Calculated properties

Compound  Symmetry  System  Method  Remark  Result
the aqueous cleavage of the Al-N bond of Al(OH)2(H2O)-NHAl(OH)2(H2O) (a cluster model of AlN) by HF2⁻  -  3 further explicit waters, etchant at 1 mol/L, a path on which the metal first binds the new group  ωB97M-V/SMD//B3LYP-D4  this method missed its lab check; the metal has fewer neighbors than in many solids, so may react far more easily than its film; the metal may hold too few waters; ωB97M-V's barriers on metals are below measured ones; forms with a further bridge, which can be much lower, were left out  Gibbs energy barrier at 25 °C (largest rise from the reactants or any minimum reached first) 42.8 kJ/mol; log10 of the Eyring rate per bond in s⁻¹ (25 °C, 1 mol/L of etchant) 5.3
the aqueous oxidation of the Ga-P bond of Ga(OH)2(H2O)-PH2 (a cluster model of GaP) by Cl2  -  3 further explicit waters, etchant at 1 mol/L, multistep oxidation  ωB97M-V/SMD//B3LYP-D4  this method missed its lab check; the change with temperature is unreliable; rough, as its top isn't a saddle; the metal has fewer neighbors than in many solids, so may react far more easily than its film; the metal may hold too few waters; ωB97M-V's barriers on metals are below measured ones  Gibbs energy barrier at 80 °C (largest rise from the reactants or any minimum reached first) 17.4 kJ/mol; log10 of the Eyring rate per bond in s⁻¹ (80 °C, 1 mol/L of etchant) 10.3
Pt (platinum)  Fm$\bar{3}$m  Nb$_\text{Pt}$  GGA-PBEsol  this method missed its lab check  relaxation volume 1.5 Å³; slope of the formation energy with tensile biaxial strain in the (111) plane -21 meV/%; slope of the formation energy with tensile strain under uniaxial stress along [100] -5 meV/%
reaction Al(CH3CH(CH2)CH3)2(N(CH3)2)* → Al(CH3CH(CH2)CH3)2* + N(CH3)2* on Al-terminated γ-TiAl(110)  -  -  harmonic transition-state theory on rev-vdW-DF2  this method missed its lab check on barriers  log10 of the forward rate constant in s⁻¹ (200 °C) 7.0; log10 of the forward rate constant in s⁻¹ (300 °C) 8.2; log10 of the forward rate constant in s⁻¹ (400 °C) 9.0; log10 of the backward rate constant in s⁻¹ (300 °C, per site at unit coverages) 7.3; log10 of the reaction probability per collision from the gas (300 °C) 0.0
ZrOsSi  Pnma  r2SCAN structure, axes b < a < c  r2SCAN + Boltzmann transport with a constant mean free path  this method missed its lab check; it has a gap, or nearly one, in some functional, so may be no metal; a component's sign depends on the scattering that is assumed; the bands' parts of the mean Hall coefficient nearly cancel, so unequal scattering could change even its sign  ordinary weak-field Hall coefficient at 295 K (negative if electron-like) (field along a) 73.0 ×10⁻¹⁰ m³/C; ordinary weak-field Hall coefficient at 295 K (negative if electron-like) (field along b) 60.5 ×10⁻¹⁰ m³/C; ordinary weak-field Hall coefficient at 295 K (negative if electron-like) (field along c) -37.7 ×10⁻¹⁰ m³/C; ordinary weak-field Hall coefficient at 295 K (negative if electron-like) (averaged over directions) 31.9 ×10⁻¹⁰ m³/C
dissociation of adsorbed RuF into adsorbed Ru and F on Ru(0001) with 23.6 preadsorbed B atoms per nm²  -  1.02 nm² cell  r2SCAN+rVV10//rev-vdW-DF2  the same calculation in rev-vdW-DF2 missed its lab check on clean surfaces' barriers; the surface itself rearranges; the layer rearranges into a lower form than its reference; the layer has a lower arrangement that the search missed; the search may have missed a lower arrangement of the layer; only an estimate, as no saddle converged  reverse activation barrier from the separately adsorbed products 0.63 eV
beta-gallia  C2/m  N$_\text{i}$, in its lowest form at each charge  DD-r2SCAN  the supercell may bias an open shell's anisotropy; not checked against measurements  slope of the formation energy with tensile biaxial strain in the (001) plane (charge +1, Fermi level at the valence band top) -68 meV/%; slope of the formation energy with tensile strain under uniaxial stress along [100] (charge +1, Fermi level at the valence band top) -12 meV/%
wurtzite CoO(0001) with 5.7 bridging OH per nm² (a model of native cobalt oxide)  -  reaction MoO2Cl2 → MoO2Cl* + Cl* at a full inhibitor layer of acetic acid (bound by AcOH + OH* → C2H3O2* + H2O; 5.7 per nm²), 1.40 nm² cell, gas at 10 Pa  transition-state theory on r2SCAN+rVV10  not checked against measurements; from a constrained structure, not a true saddle; its electronic state is in doubt; with estimated vibrations  log10 of the prefactor of the reaction from the adsorbed state in s⁻¹ (400 °C) 11.9; log10 of the rate constant of the reaction from the adsorbed state in s⁻¹ (400 °C) 5.6
A-type lanthanum(III) oxide  -  Mo$_\text{La}$  HSE  -  distance from the Mo atom to its nearest neighbour, O (charge +1) 1.95 Å; displacement of the Mo atom from the lattice site (charge +1) 0.42 Å; distance from the Mo atom to its nearest neighbour, O (charge -1) 2.08 Å; displacement of the Mo atom from the lattice site (charge -1) 0.95 Å; distance from the Mo atom to its nearest neighbour, O (charge -2) 2.08 Å; displacement of the Mo atom from the lattice site (charge -2) 1.05 Å
YAG (yttrium aluminum garnet)  Ia$\bar{3}$d  C$_\text{Y}$, in the growth that favours it most, with chemical potentials relative to the elements of 0 eV for C and -6.61 eV for Y  r2SCAN with HSE06 band edges  not checked against measurements  formation energy with Fermi level at valence band top (charge +1) 2.34 eV; formation energy with Fermi level at valence band top (charge 0) 5.69 eV; formation energy with Fermi level at valence band top (charge -1) 9.80 eV; formation energy with Fermi level at valence band top (charge -2) 14.68 eV; formation energy with Fermi level in mid gap 5.47 eV
acetic acid adsorbed on GaN(0001), with OH on three in four of the top Ga atoms and H2O on the rest  -  coverage 0.95 per nm², intact  r2SCAN+rVV10  not checked against measurements; the slab has an unscreened polarization field; the surface is metastable, as it has a lower form  adsorption energy (negative if bound) -0.86 eV
one Cl atom replacing one O atom in amorphous In-Zn oxide (In:Zn atomic ratio 1:2)  -  mean over sites, Fermi level at the conduction band minimum, against ½Cl2 and ½O2  DD-PBE0  a learned potential made the glass; not checked against measurements  formation energy (charge +1) 1.50 eV
o-RuScSi  -  (100) top surface, current in that plane and perpendicular to [010], single crystal with fully diffuse surfaces  r2SCAN + a Boltzmann size-effect model  not checked against measurements; its bulk resistivity comes from a calculation that missed its lab check  square-wire resistivity at 295 K (5 nm wide) 89.1 μΩ cm; square-wire resistivity at 295 K (10 nm wide) 78.5 μΩ cm; square-wire resistivity at 295 K (20 nm wide) 73.5 μΩ cm
AlN (wurtzite), Sc content 33.3% of cation sites  -  (0001) film at +2% biaxial strain, one quasi-random Al32Sc16N48 cell, single domain  r²SCAN  not checked against measurements  elastic constant C11 295 GPa; elastic constant C12 135 GPa; elastic constant C13 128 GPa; elastic constant C33 166 GPa; elastic constant C44 117 GPa
am-InGaZnO$_4$  -  O atom (bonded to 2 In and 1 Ga; to 2 In, 1 Ga and 1 Zn without the defect; 2.59 Å from the defect) at an O vacancy (charge 0; the missing O was bonded to 2 In, 1 Ga and 1 Zn; nearest metals In at 2.1 Å, Zn at 2.2 Å, In at 2.3 Å, Ga at 2.4 Å and Zn at 3.3 Å)  r²SCAN  such values missed their lab check; a learned potential made the glass; the sign means little, as η is near 1  quadrupole coupling C_Q of ¹⁷O 3.12 MHz; field-gradient asymmetry η 0.92
cubic gallium(III) arsenide  -  Sn$_\text{As}$, in its lowest form at each charge  r²SCAN  -  relaxation volume (charge -1, Fermi level at the valence band top) 12.7 Å³; relaxation volume (charge -1, Fermi level at the conduction band bottom) -5.0 Å³; slope of the formation energy with tensile biaxial strain in the (001) plane (charge -1, Fermi level at the valence band top) -66 meV/%; slope of the formation energy with tensile strain under uniaxial stress along [110] (charge -1, Fermi level at the valence band top) -32 meV/%